Computed values

transition-state theory on PBEsol with r²SCAN+rVV10's prefactor predicts that an isolated Co adatom on single-layer MoSe2 (remark: the same calculation in r2SCAN+rVV10 missed its lab check on barriers; assumes that the spin changes freely along the path) has a single-path hopping rate in the most favourable direction at 25 °C of 3.4e-11 s⁻¹, a single-path hopping rate in the most favourable direction at 100 °C of 2.3e-06 s⁻¹, a single-path hopping rate in the most favourable direction at 250 °C of 0.73 s⁻¹ and a single-path hopping rate in the most favourable direction at 400 °C of 820 s⁻¹. transition-state theory on RPBE with r²SCAN+rVV10's prefactor gives Y/Ag(111) (single adatom) (remark: the same calculation in r2SCAN+rVV10 missed its lab check on barriers; only a scale, as the barrier is under 3 kT) a single-path hopping rate in the most favourable direction at 25 °C of 1.2e+12 s⁻¹, a single-path hopping rate in the most favourable direction at 100 °C of 1.3e+12 s⁻¹, a single-path hopping rate in the most favourable direction at 250 °C of 1.4e+12 s⁻¹ and a single-path hopping rate in the most favourable direction at 400 °C of 1.4e+12 s⁻¹. transition-state theory on PBEsol with r²SCAN+rVV10's prefactor predicts that a single Re adatom on Au(111) (remark: the same calculation in r2SCAN+rVV10 missed its lab check on barriers; only a scale, as the barrier is under 3 kT) has a single-path hopping rate in the most favourable direction at 250 °C of 1.8e+11 s⁻¹ and a single-path hopping rate in the most favourable direction at 400 °C of 3e+11 s⁻¹. transition-state theory on PBEsol with r²SCAN+rVV10's prefactor predicts that a single O adatom on Cu(110) (remark: the same calculation in r2SCAN+rVV10 missed its lab check on barriers; only a scale, as the barrier is under 3 kT) has a single-path hopping rate in the most favourable direction at 400 °C of 1.6e+11 s⁻¹. transition-state theory on PBEsol with r²SCAN+rVV10's prefactor gives Os/Pt(100) (single adatom) (remark: the same calculation in r2SCAN+rVV10 missed its lab check on barriers; the adatom is metastable, as it's lower once it enters or rearranges the surface) a single-path hopping rate in the most favourable direction at 25 °C of 7.6e-17 s⁻¹, a single-path hopping rate in the most favourable direction at 100 °C of 4.2e-11 s⁻¹, a single-path hopping rate in the most favourable direction at 250 °C of 0.00014 s⁻¹ and a single-path hopping rate in the most favourable direction at 400 °C of 0.61 s⁻¹. transition-state theory on RPBE with r²SCAN+rVV10's prefactor gives Re/W(100) (single adatom) (remark: the same calculation in r2SCAN+rVV10 missed its lab check on barriers) a single-path hopping rate in the most favourable direction at 25 °C of 6.4e-25 s⁻¹, a single-path hopping rate in the most favourable direction at 100 °C of 1.5e-17 s⁻¹, a single-path hopping rate in the most favourable direction at 250 °C of 3.8e-09 s⁻¹ and a single-path hopping rate in the most favourable direction at 400 °C of 0.00017 s⁻¹. transition-state theory on RPBE with PBEsol's prefactor predicts that Pt/Rh(111) (single adatom) (remark: the same calculation in r2SCAN+rVV10 missed its lab check on barriers) has a single-path hopping rate in the most favourable direction at 25 °C of 1.8e+09 s⁻¹, a single-path hopping rate in the most favourable direction at 100 °C of 6.8e+09 s⁻¹ and a single-path hopping rate in the most favourable direction at 250 °C of 3.2e+10 s⁻¹. transition-state theory on r²SCAN+rVV10 predicts that N/Ta(100) (single adatom) (remark: this method missed its lab check on barriers) has a single-path hopping rate in the most favourable direction at 25 °C of 6.3e-14 s⁻¹, a single-path hopping rate in the most favourable direction at 100 °C of 1.1e-08 s⁻¹, a single-path hopping rate in the most favourable direction at 250 °C of 0.011 s⁻¹ and a single-path hopping rate in the most favourable direction at 400 °C of 23 s⁻¹. transition-state theory on PBEsol with r²SCAN+rVV10's prefactor predicts that an isolated Ta adatom on Ir(111) under 3% biaxial tensile strain (remark: not checked against measurements) has a single-path hopping rate in the most favourable direction at 25 °C of 210 s⁻¹, a single-path hopping rate in the most favourable direction at 100 °C of 23000 s⁻¹, a single-path hopping rate in the most favourable direction at 250 °C of 4.6e+06 s⁻¹ and a single-path hopping rate in the most favourable direction at 400 °C of 8.7e+07 s⁻¹. transition-state theory on HSE06//r²SCAN+rVV10 with r²SCAN+rVV10's prefactor gives a single Mn adatom on monolayer WS2 under 1.5% of biaxial tension (remark: the same calculation in r2SCAN+rVV10 missed its lab check on barriers; functionals disagree on its spin; only a scale, as the barrier is under 3 kT) a single-path hopping rate in the most favourable direction at 100 °C of 2.6e+11 s⁻¹, a single-path hopping rate in the most favourable direction at 250 °C of 6.1e+11 s⁻¹ and a single-path hopping rate in the most favourable direction at 400 °C of 9.7e+11 s⁻¹. transition-state theory on r²SCAN+rVV10 gives an isolated Au adatom on Ru(0001) under 1.5% biaxial tensile strain (remark: not checked against measurements; the program warned about an electronic state; only a scale, as the barrier is under 3 kT) a single-path hopping rate in the most favourable direction at 250 °C of 7.8e+10 s⁻¹ and a single-path hopping rate in the most favourable direction at 400 °C of 1.4e+11 s⁻¹. transition-state theory on PBEsol with r²SCAN+rVV10's prefactor gives a single Cl adatom on monolayer h-BN (remark: the same calculation in r2SCAN+rVV10 missed its lab check on barriers) a single-path hopping rate in the most favourable direction at 25 °C of 7e+08 s⁻¹, a single-path hopping rate in the most favourable direction at 100 °C of 3.8e+09 s⁻¹, a single-path hopping rate in the most favourable direction at 250 °C of 2.6e+10 s⁻¹ and a single-path hopping rate in the most favourable direction at 400 °C of 7.5e+10 s⁻¹. transition-state theory on RPBE with r²SCAN+rVV10's prefactor gives F/Al(100) (single adatom) (remark: the same calculation in r2SCAN+rVV10 missed its lab check on barriers) a single-path hopping rate in the most favourable direction at 25 °C of 1.1e+11 s⁻¹ and a single-path hopping rate in the most favourable direction at 100 °C of 2.6e+11 s⁻¹. transition-state theory on HSE06//r²SCAN+rVV10 predicts that a single zinc adatom on 4H-SiC(0001) bearing one H on each top Si atom (remark: the same calculation in r2SCAN+rVV10 missed its lab check on barriers; a barrier under about 0.01 eV isn't resolved; the prefactor is assumed, and may be tenfold off; only a scale, as the barrier is under 3 kT) has a single-path hopping rate in the most favourable direction at 25 °C of 5.5e+12 s⁻¹, a single-path hopping rate in the most favourable direction at 100 °C of 7.1e+12 s⁻¹, a single-path hopping rate in the most favourable direction at 250 °C of 1e+13 s⁻¹ and a single-path hopping rate in the most favourable direction at 400 °C of 1.3e+13 s⁻¹. transition-state theory on r²SCAN+rVV10 predicts that a single Pt adatom on Mo(211) (remark: this method missed its lab check on barriers; the slab's magnetism may be an artefact) has a single-path hopping rate in the most favourable direction at 25 °C of 110000 s⁻¹, a single-path hopping rate in the most favourable direction at 100 °C of 2.8e+06 s⁻¹, a single-path hopping rate in the most favourable direction at 250 °C of 1.2e+08 s⁻¹ and a single-path hopping rate in the most favourable direction at 400 °C of 9.5e+08 s⁻¹. transition-state theory on PBEsol with r²SCAN+rVV10's prefactor predicts that an isolated Mn adatom on a 1T-ZrS2 monolayer (remark: the same calculation in r2SCAN+rVV10 missed its lab check on barriers; a closer site of lower spin may have been missed) has a single-path hopping rate in the most favourable direction at 25 °C of 0.0017 s⁻¹, a single-path hopping rate in the most favourable direction at 100 °C of 2.1 s⁻¹, a single-path hopping rate in the most favourable direction at 250 °C of 7000 s⁻¹ and a single-path hopping rate in the most favourable direction at 400 °C of 630000 s⁻¹.